Computed values

Crystal & Symmetry & Case & Method & Result \\
\hline
O$_8$ScV$_2$Y & I$\bar{4}$ & (001) biaxial strain, ε = +0.75% & MS-PBEl & strain energy 0.885 meV atom⁻¹; mean in-plane normal stress in the tension-positive convention 2.000 GPa \\
ordered Ga$_{0.75}$Al$_{0.25}$N & I$\bar{4}$2m & (001) biaxial strain, ε = +2.4% & GGA-PBEsol & strain energy 9.677 meV atom⁻¹; mean in-plane normal stress in the tension-positive convention 5.760 GPa \\
ordered AlP$_{0.25}$As$_{0.75}$ & Pmm2 & uniaxial strain ∥ [001]: -4.5%, transverse dimensions constant & GGA-PBEsol & strain energy 16.29 meV atom⁻¹; uniaxial tensile stress (negative in compression) -5.178 GPa \\
Ag$_2$Ca & Imma & (010)-plane biaxial strain: +3%, cell clamped out of plane & MACE-MPA-0 (machine-learned potential) & strain energy 14.24 meV atom⁻¹; mean in-plane normal stress in the tension-positive convention 2.956 GPa \\
Mo & Im-3m & +1% uniaxial strain along [110] & PET-OMat-S (machine-learned potential) & strain energy 1.271 meV atom⁻¹; uniaxial tensile stress (negative in compression) 2.607 GPa \\
hafnium dioxide & Pca2$_1$ & sheared by +1.2% between the [100] and [010] axes & GGA-PBEsol & strain energy 0.707 meV atom⁻¹; τ 1.614 GPa \\
GeLi$_2$SSe$_3$Sn & Cm & (100) biaxial strain, ε = +0.8% & SevenNet-0 (machine-learned potential) & strain energy 0.439 meV atom⁻¹; mean in-plane normal stress in the tension-positive convention 0.365 GPa \\
BaCa$_2$P$_2$ & P$\bar{3}$m1 & -1.5% uniaxial strain parallel to [11$\bar{2}$0] & LDA & strain energy 1.180 meV atom⁻¹; uniaxial tensile stress (negative in compression) -0.821 GPa \\
Na2GeN2 & I4/mmm & -0.75% biaxial strain in the (100) plane & CHGNet 0.3.0 (machine-learned potential) & strain energy 0.511 meV atom⁻¹; mean in-plane normal stress in the tension-positive convention -0.752 GPa \\
Al$_2$SrTe$_4$ & P4/nbm & (110) biaxial strain, ε = -1% & PET-OMAD-S (machine-learned potential) & strain energy 1.271 meV atom⁻¹; mean in-plane normal stress in the tension-positive convention -0.652 GPa \\
Cu$_2$HfRb$_2$S$_4$ & C222 & +1.5% uniaxial strain parallel to [001] & r²SCAN & strain energy 1.146 meV atom⁻¹; uniaxial tensile stress (negative in compression) 1.003 GPa \\
HfZr$_2$ & P6/mmm & (0001) biaxial strain, ε = -1% & SevenNet-l3i5 (machine-learned potential) & strain energy 3.063 meV atom⁻¹; mean in-plane normal stress in the tension-positive convention -2.177 GPa \\